aqueous oxidation of the Si-H bond of Si(SiH3)3-H (a cluster model of silicon) by H2O2 with HCl, +3 explicit H2O, [preassociated etchant] = 1 M, one-step oxidation by ωB97M-V/SMD//B3LYP-D4 (remark: this method missed its lab check) => electronic energy of the reactant complex relative to the separated reactants -23.6 kJ/mol, electronic energy of the product complex relative to the separated reactants -448.2 kJ/mol
reaction in which H2O2 oxidises the Ge–Ge bond of the germanium model fragment Ge(GeH3)F2-GeH3 in an aqueous medium, 1 M etchant, +3 explicit H2O, multi-step oxidation by ωB97M-V/SMD//B3LYP-D4 (remark: this method missed its lab check) => electronic energy of the reactant complex relative to the separated reactants -31.8 kJ/mol, electronic energy of the first transition state relative to the separated reactants (Ge-O forms and 2 H transfers) 4.4 kJ/mol, electronic energy of the intermediate relative to the separated reactants (adduct) -6.0 kJ/mol, electronic energy of the second transition state relative to the separated reactants (Ge-O forms, Ge-Ge breaks and O-O breaks) 60.1 kJ/mol, electronic energy of the product complex relative to the separated reactants -417.8 kJ/mol
the aqueous cleavage of the Si-O bond of Si(C3H7)(OH)2-OSiH3 (a cluster model of a low-k film or a silane's monolayer) by F⁻, 3 further explicit waters, etchant at 1 mol/L, associative path by ωB97M-V/SMD//B3LYP-D4 (remark: this method missed its lab check) => electronic energy of the reactant complex relative to the separated reactants -52.9 kJ/mol, electronic energy of the first transition state relative to the separated reactants (Si-F forms) -23.6 kJ/mol, electronic energy of the intermediate relative to the separated reactants (adduct) -40.9 kJ/mol, electronic energy of the second transition state relative to the separated reactants (Si-O breaks) -16.9 kJ/mol, electronic energy of the product complex relative to the separated reactants -36.2 kJ/mol
the aqueous cleavage of the Mo-O bond of MoO2(OH)-OMoO2OH (a cluster model of MoO3) by HF, 3 further explicit waters, etchant at 1 mol/L, a path on which the metal first binds the new group by ωB97M-V/SMD//B3LYP-D4 (remark: this method missed its lab check; includes the metal's uptake of water; the metal may hold too few waters; forms with a further bridge, which can be much lower, were left out) => electronic energy of the reactant complex relative to the separated reactants -57.0 kJ/mol, electronic energy of the first transition state relative to the separated reactants (Mo-F forms and H transfer) -41.2 kJ/mol, electronic energy of the intermediate relative to the separated reactants (with the bond whole and a new group other than water on the metal) -100.6 kJ/mol, electronic energy of the second transition state relative to the separated reactants (Mo-O breaks) -26.9 kJ/mol, electronic energy of the product complex relative to the separated reactants -46.9 kJ/mol
aqueous cleavage of the Si-Cl bond of Si(OSiH3)(OH)2-Cl (a cluster model of SiO2 with leftover Cl) by acid hydrolysis with H3O⁺, 3 extra explicit H2O, [etchant] = 1 M, associative pathway by ωB97M-V/SMD//B3LYP-D4 (remark: this method missed its lab check; probably too high, as the hydronium must stay beside the bond) => electronic energy of the reactant complex relative to the separated reactants -34.3 kJ/mol, electronic energy of the first transition state relative to the separated reactants (Si-O forms) -13.5 kJ/mol, electronic energy of the intermediate relative to the separated reactants (adduct) -25.2 kJ/mol, electronic energy of the second transition state relative to the separated reactants (Si-Cl breaks and H transfer) -10.0 kJ/mol, electronic energy of the product complex relative to the separated reactants -42.2 kJ/mol
reaction in water in which HF, acting with H3PO4, cleaves the Si–O bond of a Si(OH)2F-OSiH3 cluster used to model SiO2, 3 extra explicit H2O, [preassociated etchant] = 1 M, associative mechanism by ωB97M-V/SMD//B3LYP-D4 (remark: this method missed its lab check) => electronic energy of the reactant complex relative to the separated reactants -46.9 kJ/mol, electronic energy of the first transition state relative to the separated reactants (Si-F forms) -25.3 kJ/mol, electronic energy of the first intermediate relative to the separated reactants (adduct) -53.7 kJ/mol, electronic energy of the second transition state relative to the separated reactants (H transfer) -34.0 kJ/mol, electronic energy of the second intermediate relative to the separated reactants (adduct) -41.6 kJ/mol, electronic energy of the third transition state relative to the separated reactants (Si-O breaks) -32.0 kJ/mol
Si–O bond cleavage in SiF3-OSi(OSiH3)3 (a cluster model of SiO2) by HF in aqueous solution, 3 extra explicit H2O, [etchant] = 1 M, associative pathway by ωB97M-V/SMD//B3LYP-D4 (remark: this method missed its lab check) => electronic energy of the reactant complex relative to the separated reactants -32.0 kJ/mol, electronic energy of the first transition state relative to the separated reactants (Si-F forms and H transfer) -30.8 kJ/mol, electronic energy of the first intermediate relative to the separated reactants (adduct) -81.2 kJ/mol, electronic energy of the second transition state relative to the separated reactants (Si-O forms) -62.1 kJ/mol, electronic energy of the second intermediate relative to the separated reactants (adduct) -77.7 kJ/mol, electronic energy of the third transition state relative to the separated reactants (H transfer) -76.0 kJ/mol
Ga–P bond cleavage in Ga(OH)2(H2O)-PH2 (a cluster model of GaP) by HCl in aqueous solution, reactants plus 3 explicit H2O, preformed etchant complex conc. 1 M, incoming group attaches to the metal first by ωB97M-V/SMD//B3LYP-D4 (remark: this method missed its lab check; includes the metal's uptake of water; the metal may hold too few waters) => electronic energy of the reactant complex relative to the separated reactants -90.7 kJ/mol, electronic energy of the first intermediate relative to the separated reactants (with the bond whole and a new group other than water on the metal) -114.0 kJ/mol, electronic energy of the second transition state relative to the separated reactants (3 H transfers) -35.5 kJ/mol, electronic energy of the second intermediate relative to the separated reactants (with the bond whole and a new group other than water on the metal) -90.7 kJ/mol, electronic energy of the third transition state relative to the separated reactants (Ga-P breaks) -92.0 kJ/mol, electronic energy of the product complex relative to the separated reactants -90.7 kJ/mol